Simulation summary

rev-vdW-DF2//r²SCAN+rVV10 gives RuO4 adsorbed on a full inhibitor layer of HCOOH (bound by HCOOH + OH* → CHO2* + H2O; 4.1 per nm²), less one molecule per cell, on a-SiO₂ slab with 4.1 surface OH per nm² (1.45 nm² supercell) (remark: not checked against measurements; one patch of a glass that a learned potential made; the slab has a lower form) a non-dissociative adsorption energy (negative if bound) of -0.49 eV.

rev-vdW-DF2//r²SCAN+rVV10 predicts that tetrakis(tert-butoxo)hafnium adsorbed on a full inhibitor layer of trimethoxy(propyl)silane (bound by Si(nPr)(OMe)3 → SiC6H15O3* + ½ H2; 1.9 per nm²), less one molecule per cell, on pristine Ru(0001) (1.57 nm² supercell) (remark: not checked against measurements) has a non-dissociative adsorption energy (negative if bound) of -1.01 eV.